Simulation summary

Al3N5Sr3 (space group #2)
functional: r²SCAN
lattice vibrational free energy at 50 K: 70 meV per atom
lattice vibrational free energy at 100 K: 68 meV per atom
lattice vibrational free energy at 200 K: 59 meV per atom
lattice vibrational free energy at 298 K: 43 meV per atom
lattice vibrational free energy at 600 K: -42 meV per atom
lattice vibrational free energy at 1000 K: -209 meV per atom

chalcopyrite CuFeS2
functional: r²SCAN
average self-force constant of Cu: 75 N/m
average self-force constant of Fe: 166 N/m
average self-force constant of S: 152 N/m

SeTe2 (space group #186)
functional: HSE06 with spin–orbit coupling
intrinsic Seebeck coefficient at room temperature: -127 μV/K
intrinsic Seebeck coefficient at 600 K: -74 μV/K
intrinsic Seebeck coefficient at 900 K: -55 μV/K

Na4Li5(BO3)3 (space group C2/c)
functional: r²SCAN
static dielectric constant κ: 8.1